First-principles data

indium gallium aluminum phosphide (InGa₂AlP₄) (#39) / GGA-PBE / energy of mixing from Ga3AlP4 and In3AlP4 in the Pmm2 structure: 6.984 meV/atom